Simulation summary

Cu2O(100) model of the Cu native oxide, with 5.6 bridging OH sites per nm², reaction MoO2Br2 → MoO2Br* + Br* (with one of the surface's OH pulled off it and onto the Mo), 1.43 nm² cell | r²SCAN+rVV10 (remark: this method missed its lab check on barriers; an electron probably moves on adsorption) | activation barrier (from the adsorbed state): 0.45 eV
a-InGaZnO (In:Ga:Zn = 5:1:3), Ga atom (neighbours O at 1.89, 1.91, 1.98 and 2.11 Å; H at 1.61 Å; nearest metal In at 2.99 Å; 1.61 Å from the defect) at an O vacancy holding one H (charge -1; as H on metal; the missing O was bonded to 1 Ga and 2 Zn; nearest metals In at 1.6 Å, In at 1.8 Å, Zn at 1.9 Å, Zn at 3.5 Å and In at 3.6 Å) | LAK on r²SCAN geometries (remark: such values missed their lab check; a learned potential made the glass; it may ionize in a larger cell; metals trap two of the electrons, and in HSE06 such forms are almost never as stable as charge +1) | quadrupole coupling C_Q of ⁷¹Ga: 10.6 MHz | field-gradient asymmetry η: 0.83
an isolated pair of neutral Ca and Au atoms, lowest electronic state found, head-on collision, by centre-of-mass energy | scalar-relativistic r²SCAN (remark: not checked against measurements) | distance of closest approach (at 1000 eV): 0.633 Å | distance of closest approach (at 3000 eV): 0.4472 Å
gas-phase reaction SbH2(NiPr2) → SbH2(NHiPr) + propene | ωB97M-V//PBE0-D3(BJ) (remark: not checked against measurements) | activation enthalpy at 298 K (one step): 262.2 kJ/mol | Gibbs energy of activation at 298 K and 1 bar (one step): 264 kJ/mol | Gibbs energy of activation at 500 K and 1 bar (one step): 264 kJ/mol | Gibbs energy of activation at 700 K and 1 bar (one step): 265 kJ/mol